First-principles data

transition-state theory on r²SCAN+rVV10 gives the reaction [C4H9S]* + InMe3 → Me* + [C4H9S]InMe2 (InMe3 = trimethylindium) at a full inhibitor layer of butanethiol (bound by BuSH → C4H9S* + ½ H2; 5.6 per nm²) on clean (100) surface of TiN (at a gas pressure of 10 Pa, in a 1.78 nm² simulation cell) (remark: not checked against measurements; from a constrained structure, not a true saddle; in the adsorbed product the ligand only bridges to the surface; other bonds change too; the constraint may raise the top; the reference layer relaxed to a lower form; with estimated vibrations) a log10(k_rev/s⁻¹) at 250 °C of 8.3. transition-state theory on rev-vdW-DF2//r²SCAN+rVV10 predicts that the reaction Ru(tmm)(CO)3 → Ru(tmm)(CO)2* + CO* (Ru(tmm)(CO)3 = tricarbonyl(trimethylenemethane)ruthenium) at a full inhibitor layer of dichlorodimethylsilane (bound by SiMe2Cl2 → SiC2H5Cl2* + ½ H2; 2.5 per nm²), less one molecule per cell, on clean ruthenium (0001) surface (at a gas pressure of 10 Pa, in a 1.57 nm² simulation cell) (remark: not checked against measurements; the inhibitors move aside, over an unknown barrier; with estimated vibrations) has a log10(k_rev/s⁻¹) at 250 °C of 11.8 and a log10 of the probability of reaction per gas-surface collision at 250 °C of 0.0. transition-state theory on rev-vdW-DF2//r²SCAN+rVV10 predicts that the reaction C5H14NSi* → CH2* + C4H12NSi* at a full inhibitor layer of (dimethylamino)trimethylsilane (bound by SiMe3(NMe2) → SiC5H14N* + ½ H2; 1.8 per nm²) on clean platinum (111) surface (1.67 nm² supercell) (remark: r2SCAN+rVV10 missed its lab check on layers' densities and losses; the products may lie far above their lowest places; with estimated vibrations) has a log10(k_rev/s⁻¹) at 250 °C of 6.5. transition-state theory on optB88-vdW//r²SCAN+rVV10 predicts that the reaction [C4H9S]* + MoO2Cl2 → Cl* + [C4H9S]MoO2Cl at a full inhibitor layer of butanethiol (bound by BuSH + OH* → C4H9S* + H2O; 5.5 per nm²), less one molecule per cell, on (0001)-oriented wurtzite ZnO with a hydroxyl-terminated surface carrying 5.6 bridged OH groups/nm² (at a gas pressure of 10 Pa, in a 1.44 nm² simulation cell) (remark: not checked against measurements; from a constrained structure, not a true saddle; in the adsorbed product the ligand only bridges to the surface; other bonds change too; the polar slab has an unscreened field; the top may be a constrained point on the way into the layer; with estimated vibrations) has a log10(k_rev/s⁻¹) at 400 °C of 5.8. transition-state theory on HSE06-D3(BJ)//r²SCAN+rVV10 gives the reaction Ge-H* + MoF6 → Ge-F* + MoHF5 on Ge(100)-(2×1), with one H on each dimer atom (1.28 nm² cell, gas at 10 Pa) (remark: r2SCAN+rVV10 missed its lab check on sticking probabilities; a higher saddle may lie on the way; the path was followed in a higher electronic state) a log10(k_rev/s⁻¹) at 250 °C of 9.4 and a log10 of the probability of reaction per gas-surface collision at 250 °C of -7.7. transition-state theory on rev-vdW-DF2//r²SCAN+rVV10 predicts that the reaction HfCl4 → HfCl3* + Cl* on pristine tetragonal W2N(001) adopting the β-Mo2N structure (at a gas pressure of 10 Pa, in a 1.46 nm² simulation cell) (remark: this method missed its lab check on sticking probabilities; a structure isn't fully relaxed; its electronic state is in doubt; the slab has a lower form) has a log10(k_rev/s⁻¹) at 250 °C of 11.4. transition-state theory on optB88-vdW//r²SCAN+rVV10 gives the reaction C3H7O* → C3H7* + O* at a full inhibitor layer of isopropanol (bound by iPrOH → C3H7O* + ½ H2; 4.0 per nm²) on bare W(110) (1.48 nm² cell) (remark: r2SCAN+rVV10 missed its lab check on layers' densities and losses; a higher saddle may lie on the way; an unconfirmed saddle; an upper limit; its electronic state is in doubt; the products may lie far above their lowest places; with estimated vibrations) a log10(k_rev/s⁻¹) at 250 °C of 1.1. transition-state theory on optB88-vdW//r²SCAN+rVV10 predicts that the reaction Ru(EtCp)(dmpd) → C14H19Ru* + H* (by C-H scission; Ru(EtCp)(dmpd) = (2,4-dimethylpentadienyl)(ethylcyclopentadienyl)ruthenium) at a full inhibitor layer of butanethiol (bound by BuSH → C4H9S* + ½ H2; 6.1 per nm²), less one molecule per cell, on clean copper (111) surface (at a gas pressure of 10 Pa, in a 1.48 nm² simulation cell) (remark: not checked against measurements; a product has no bond to the surface, and might desorb; an unconfirmed saddle; with estimated vibrations) has a log10(k_rev/s⁻¹) at 250 °C of -4.5. transition-state theory on optB88-vdW//r²SCAN+rVV10 predicts that the reaction O-H* + Ru(cymene)(chd) → O-Ru(cymene)(chd·H)* (Ru(cymene)(chd) = (1,3-cyclohexadiene)(p-cymene)ruthenium) on amorphous Ta2O5 surface bearing 4.7 OH groups per nm² (at a gas pressure of 10 Pa, in a 1.27 nm² simulation cell) (remark: r2SCAN+rVV10 missed its lab check on sticking probabilities; a lower path may exist; one patch of a glass that a learned potential made; other bonds change too; the slab has a lower form) has a log10(k_rev/s⁻¹) at 250 °C of 8.5. transition-state theory on rev-vdW-DF2//r²SCAN+rVV10 gives the reaction Ru(EtCp)(dmpd) → Ru(EtCp)* + dmpd* (Ru(EtCp)(dmpd) = (2,4-dimethylpentadienyl)(ethylcyclopentadienyl)ruthenium) on bare C54-TiSi2(001) (1.57 nm² cell, gas at 10 Pa) (remark: this method missed its lab check on sticking probabilities; a higher saddle may lie on the way; the saddle may be that of another motion; the slab has a lower form) a log10(k_rev/s⁻¹) at 250 °C of 2.6 and a log10 of the probability of reaction per gas-surface collision at 250 °C of 0.0. transition-state theory on rev-vdW-DF2//r²SCAN+rVV10 predicts that the reaction Ru(PhEt)(Et-chd) → Ru(PhEt)* + Et-chd (Ru(PhEt)(Et-chd) = (1-ethyl-1,4-cyclohexadiene)(ethylbenzene)ruthenium) on OH-covered wurtzite CoO(0001) (5.7 bridging OH/nm²) as a model for the native oxide on Co (at a gas pressure of 10 Pa, in a 1.40 nm² simulation cell) (remark: this method missed its lab check on sticking probabilities; a lower path may exist; this method nearly closes the oxide's gap) has a log10(k_rev/s⁻¹) at 250 °C of 1.3 and a log10 of the probability of reaction per gas-surface collision at 250 °C of -9.0. transition-state theory on r²SCAN+rVV10 predicts that the reaction MoO2Cl2 → MoOCl2* + O* at a full inhibitor layer of pyridine (bound by pyridine → C5H4N* + ½ H2; 5.2 per nm²) on bare TaN(100) (cubic, distorted) (at a gas pressure of 10 Pa, in a 1.54 nm² simulation cell) (remark: not checked against measurements; the ideal slab's distortion is peculiar to this cell; the reference layer relaxed to a lower form; with estimated vibrations) has a log10(k_rev/s⁻¹) at 400 °C of 0.2. transition-state theory on rev-vdW-DF2//r²SCAN+rVV10 gives the reaction F* + MoCl5 → Cl* + MoFCl4 on Al2O3 (amorphous, 7.2 surface F per nm²) (at a gas pressure of 10 Pa, in a 1.11 nm² simulation cell) (remark: this method missed its lab check on sticking probabilities; one patch of a glass that a learned potential made; other bonds change too; the slab has a lower form; with estimated vibrations) a log10(k_rev/s⁻¹) at 250 °C of 9.3. transition-state theory on ωB97M-V//r²SCAN+rVV10 gives the reaction Ru(tmm)(CO)3 → RuC7H6O3* (in which the surface's O-H bond parts; Ru(tmm)(CO)3 = tricarbonyl(trimethylenemethane)ruthenium) at a full inhibitor layer of butanethiol (bound by BuSH + OH* → C4H9S* + H2O; 5.8 per nm²), less one molecule per cell, on hydroxylated (0001) face of hexagonal La2O3 at an areal OH density of 10.0 nm⁻² (at a gas pressure of 10 Pa, in a 1.20 nm² simulation cell) (remark: not checked against measurements; a higher saddle may lie on the way; an unconfirmed saddle; other bonds change too; the slab has a lower form; the surface has many forms, and lower ones may exist; with estimated vibrations) a log10(k_rev/s⁻¹) at 250 °C of 12.1. transition-state theory on r²SCAN+rVV10 gives the reaction HfCl4 → HfCl3* + Cl* at a full inhibitor layer of benzotriazole (bound by benzotriazole + OH* → C6H4N3* + H2O; 4.2 per nm²), less one molecule per cell, on amorphous HfO2 with 6.7 OH per nm² (1.19 nm² cell, gas at 10 Pa) (remark: not checked against measurements; from a constrained structure, not a true saddle; one patch of a glass that a learned potential made; other bonds change too; the top may be a constrained point on the way into the layer; with estimated vibrations) a log10(k_rev/s⁻¹) at 250 °C of 2.4. transition-state theory on optB88-vdW//r²SCAN+rVV10 predicts that the reaction Ru(EtCp)* + H2 → RuH(EtCp)* + H* (with that H on an atom that held the fragment) on amorphous WO3 with 4.1 OH per nm² (a model of tungsten's native oxide), carrying the product of O-H* + Ru(EtCp)(NC4H4) → O-Ru(EtCp)* + pyrrole (at a gas pressure of 10 Pa, in a 1.46 nm² simulation cell) (remark: not checked against measurements; one patch of a glass that a learned potential made; the reference surface relaxed to a lower form) has a log10(k_rev/s⁻¹) at 250 °C of 9.5. transition-state theory on ωB97M-V//r²SCAN+rVV10 gives the reaction CCTBA → Co2(CO)5(C6H10)* + CO (CCTBA = dicobalt hexacarbonyl tert-butylacetylene) on amorphous Si3N4 with 4.3 NH2 and 4.3 NH per nm² (1.16 nm² cell, gas at 10 Pa) (remark: r2SCAN+rVV10 missed its lab check on sticking probabilities; a lower, reacted state exists; its edge-sharing tetrahedra may be unusually reactive; its electronic state is in doubt; one patch of a glass that a learned potential made; the reference surface relaxed to a lower form; the slab has a lower form) a log10(k_rev/s⁻¹) at 250 °C of 7.7 and a log10 of the probability of reaction per gas-surface collision at 250 °C of -7.2. transition-state theory on r²SCAN+rVV10 predicts that the reaction O-H* + Mo(cht)(CO)3 → O-Mo(CO)3(cht·H)* (Mo(cht)(CO)3 = tricarbonyl(cycloheptatriene)molybdenum) on hydroxylated monoclinic ZrO2(-111), with 4.5 bridging OH per nm² (1.33 nm² cell, gas at 10 Pa) (remark: this method missed its lab check on sticking probabilities; a lower, reacted state exists) has a log10(k_rev/s⁻¹) at 250 °C of 10.8. transition-state theory on r²SCAN+rVV10 gives the reaction MoCl5 → MoCl4* + Cl* at a full inhibitor layer of (dimethylamino)trimethylsilane (bound by SiMe3(NMe2) → SiC5H14N* + H*; 2.7 per nm²), less one molecule per cell, on bare CoSi2(111), ending in a Si-Co-Si trilayer (1.10 nm² cell, gas at 10 Pa) (remark: not checked against measurements; from a constrained structure, not a true saddle; with estimated vibrations) a log10(k_rev/s⁻¹) at 400 °C of 11.6. transition-state theory on r²SCAN+rVV10 gives the reaction MoH(MeCp)(CO)(NO)* + H2 → MoH2(CO)(NO)* + MeCpH on Si(100)-(2×1), with one H on each dimer atom, carrying the product of Mo(MeCp)(CO)2(NO) → Mo(MeCp)(CO)(NO)* + CO (at a gas pressure of 10 Pa, in a 1.18 nm² simulation cell) (remark: not checked against measurements; a lower path may exist; other bonds change too) a log10(k_rev/s⁻¹) at 250 °C of 12.5. transition-state theory on optB88-vdW//r²SCAN+rVV10 predicts that the reaction C2H5O* → C2H5* + O* at a full inhibitor layer of ethanol (bound by EtOH → C2H5O* + ½ H2; 5.9 per nm²) on clean molybdenum (110) surface (1.54 nm² supercell) (remark: r2SCAN+rVV10 missed its lab check on layers' densities and losses; the products may lie far above their lowest places; the reference surface relaxed to a lower form; the top and products are at different molecules of the layer; with estimated vibrations) has a log10(k_rev/s⁻¹) at 250 °C of -0.6. transition-state theory on rev-vdW-DF2//r²SCAN+rVV10 predicts that the reaction HfCl4 → HfCl3* + Cl* at a full inhibitor layer of aniline (bound by aniline → C6H6N* + ½ H2; 3.4 per nm²), less one molecule per cell, on bare WC(0001) with an outermost W layer (at a gas pressure of 10 Pa, in a 0.88 nm² simulation cell) (remark: not checked against measurements; from a constrained structure, not a true saddle; the layer has a lower form; with estimated vibrations) has a log10(k_rev/s⁻¹) at 250 °C of 11.0 and a log10 of the probability of reaction per gas-surface collision at 250 °C of 0.0.